Computed values

Within TASK, In on P's site near the interface of pseudomorphic In0.5Ga0.5As on InP(001) (8.1 Å into the InP from interface 1, at a site bonded to 4 In) (remark: one site in one model; one charge is only metastable; not converged with the cell's size; the same calculation in HSE06 missed its lab check) is found to have an E(+2/+1) − EV, with EV of In0.5Ga0.5As of -0.45 eV.
Within r2SCAN, a regular As-As bond with added NH near the interface of Al2O3 on As-terminated In0.5Ga0.5As(001) (1.2 Å beneath the top (001) surface of In0.5Ga0.5As, As-terminated, in contact with Al2O3, interface 1) (remark: one site in one model; one charge is only metastable; a lower structure may be missing; includes a wider rearrangement of the stack; the same calculation in HSE06 missed its lab check) is found to have an E(+1/0) − EV, with EV of In0.5Ga0.5As of -0.07 eV.